clean monoclinic HfO2(001) substrate after C2H4 adsorption, molecular adsorption, coverage 0.95 nm⁻² by rev-vdW-DF2//r2SCAN+rVV10 (remark: the surface is metastable, as it has a lower form; a bond of the surface opens) -> adsorption energy (negative if bound) -0.93 eV
ferroelectric lithium niobate (space group R3c, #161), silver replacing lithium by r2SCAN with HSE06 band edges (remark: a charge may not be stable; such peaks were too low in GaN) -> emission peak if radiative (electron capture at charge +1) 1.94 eV
dimolybdenum nitride (Mo2N) (space group I4_1/amd, #141), iron replacing molybdenum by optB86b-vdW on r2SCAN geometries (remark: not checked against measurements; the host's order may not be its lowest; the perfect host can distort, which makes this less sure; may not be converged with the cell's size) -> solution energy (against bulk Fe and bulk Mo) 0.39 eV
SiCl4* → SiCl3* + Cl* step on Si-terminated t-MoSi2(112) at a C6H6 precoverage of 1.8 nm⁻², supercell area of 1.65 nm² by r2SCAN+rVV10//rev-vdW-DF2 (remark: the same calculation in rev-vdW-DF2 missed its lab check on clean surfaces' barriers; the clean surface's cell may differ in width) -> energy of the transition state less that on the clean surface, both relative to the gas -0.27 eV
amorphous In-Zn-O with In:Zn = 1:2, Zn atom (bonded to 4 O; 3.44 Å from the defect) at interstitial H (charge -1; as H on metal; nearest metals Zn at 1.6 Å, Zn at 1.8 Å, Zn at 2.5 Å, In at 2.9 Å and Zn at 3.3 Å) by r2SCAN (remark: not checked against measurements; a learned potential made the glass; usually not the lowest form at this charge; without the cell's charged background, about 0.2 eV higher per unit of positive charge; with the core hole its sign may differ) -> initial-state Zn 1s binding-energy shift (relative to its element's mean in the defect-free film) -0.09 eV, initial-state Zn 1s binding-energy shift (relative to the same atom without the defect) 0.09 eV
La2O3(0001) (hexagonal, hydroxylated, 10.0 OH/nm²), surface O atom (bonded to 3 La, and to Zr of the adsorbate; 0.1 Å below the adsorbate-free surface's top heavy atom) beside the adsorbed product of the step O-H* + O-Zr(C5H5)(NMe2)2* → (O)2Zr(C5H5)(NMe2)* + HNMe2 (earlier: ZrCp(NMe2)3 binds at O-H and loses NMe2 as HNMe2), θ = 0.83 nm⁻² by HSE06 ΔSCF on r2SCAN+rVV10 geometries (remark: its lab check passed, but had no case like this; one of several forms of this termination; the surface is metastable, as it has a lower form; the substrate's O line converged slowly; the product may have lower forms; a little less sure, as it converged slowly) -> core-level O 1s binding-energy shift (relative to the substrate's own line) 0.55 eV
rearranged form of amorphous SiO2 with OH, then modified (added HCl: 2.8 per nm²), recoil ejection of Cl from the surface, kick along the outward normal to the Cl atom, which has no covalent bonds to the surface and lies 0.25 Å below the highest atom, 1.45 nm² cell at 0 K, one trajectory after a recoil of 1.915 eV, the departing fragment being the kicked atoms with any ligands that hung on them, less any that have broken away by r2SCAN molecular dynamics (remark: may be off, as the trajectory didn't conserve energy well; a learned potential made the glass) -> magnetic moment within the departing fragment's atomic spheres (at 185.8 fs) 0.00 μB, magnetic moment within the departing fragment's atomic spheres (at 233.8 fs) 0.00 μB
first intermediate in the aqueous cleavage of the Si-Si bond of SiH2-SiH2 in the ring SiH2(SiH2)5 (a cluster model of amorphous silicon) by F⁻, 3 further explicit waters, etchant at 1 mol/L, associative path; at this point: adduct by B3LYP-D4/C-PCM -> Si-Si distance (bond to the leaving group) 2.348 Å, Si-F distance (new bond) 1.974 Å, angle between the new bond and the bond to the leaving group 89 degrees
(100) LiF, reaction Li* + F* + DME(g) → Li vacancy + LiF(DME)(g) (DME = 1,2-dimethoxyethane) at a top Li atom (originally bonded to 5 F), 1.18 nm² supercell by ωB97M-V//r2SCAN+rVV10 (remark: not checked against measurements) -> overall reaction energy per atom removed 2.85 eV
hydroxylated bixbyite Y2O3(111), with 3.1 bridging OH per nm², band of the skeletal bend at Y bonded to six O (mixed with the skeletal bend at Si bonded to three C and O; one mode per cell) at the reacting site after the step O-H* + SiMe3(NMe2) → O-SiMe3* + HNMe2, 1.9 nm² cell by r2SCAN+rVV10 (remark: the product may have lower forms; less sure, as it couples to atoms that were held) -> share of the named motion in the band 35 %
gaseous Ru(CO)(tBu-dad), name: carbonyl(1,4-di-tert-butyl-1,4-diazabutadiene)ruthenium by G0W0@ωB97X-D3(BJ)//ωB97X-D3(BJ) (remark: not checked against measurements; a ground state's spin is unsure) -> binding energy of occupied level 1 (counted from the highest, with levels of like energy grouped) 6.3 eV, binding energy of occupied level 2 (counted from the highest, with levels of like energy grouped) 7.3 eV, binding energy of occupied level 3 (counted from the highest, with levels of like energy grouped) 7.6 eV, binding energy of occupied level 4 (counted from the highest, with levels of like energy grouped) 7.8 eV, binding energy of occupied level 5 (counted from the highest, with levels of like energy grouped) 9.7 eV, binding energy of occupied level 6 (counted from the highest, with levels of like energy grouped) 11.1 eV
amorphous In-Ga oxide (In:Ga = 1:1), O atom (bonded to 3 In and 1 Ga; 2.86 Å from the defect) at an O vacancy holding two H (charge 0; as two H on metals; the missing O was bonded to 2 In and 1 Ga; nearest metals Ga at 1.7 Å, In at 2.2 Å, In at 2.2 Å, In at 3.6 Å and Ga at 3.7 Å) by r2SCAN (remark: such values missed their lab check; a learned potential made the glass) -> quadrupole coupling C_Q of ¹⁷O 1.55 MHz, field-gradient asymmetry η 0.52
Ga2O3 (amorphous), Ga atom (neighbours O at 1.84, 1.89, 1.91, 1.94 and 2.12 Å; nearest metal Ga at 2.84 Å; 1.95 Å from the defect) at an O vacancy (charge +2; the missing O was bonded to 3 Ga; nearest metals Ga at 1.9 Å, Ga at 1.9 Å, Ga at 2.0 Å, Ga at 3.1 Å and Ga at 3.2 Å) by HSE06 on r2SCAN geometries (remark: such values missed their lab check; a learned potential made the glass) -> quadrupole coupling C_Q of ⁷¹Ga -17.1 MHz, field-gradient asymmetry η 0.79
O vacancy near the interface of HfO2/SiO2 on the Si(001) substrate, 1.7 Å into amorphous SiO2 from interface 3 (second SiO2/HfO2 interface), site bonded to 2 Si by r2SCAN (remark: one site in one model; not converged with the cell's size; the same calculation in HSE06 missed its lab check) -> effective correlation energy U (charge +1) -1.85 eV
clean In2O3(111) (bixbyite, space group Ia-3), C atom (bonded to O and 2 C) of intact adsorbed hexafluoroacetylacetone (enol), θ = 0.56 nm⁻² by PBEsol ΔSCF on r2SCAN+rVV10 geometries (remark: not checked against measurements) -> core-level C 1s binding-energy shift (relative to C bonded to O and 2 C in gaseous Hhfac, 1.31, 1.36 and 1.52 Å from its heavy neighbours) -2.54 eV
wurtzite gallium nitride, arsenic replacing nitrogen adjacent to a nitrogen monovacancy, spin state with total moment 1 μB for defect charge 0 and 0 μB for defect charge -1 by HISS (remark: such barriers missed their lab check, and real ones can be far lower) -> classical capture barrier from the configuration-coordinate curves (electron capture at charge 0) 0.00 eV, Marcus capture barrier (electron capture at charge 0) 0.00 eV, Marcus capture barrier (hole capture at charge -1) 1.89 eV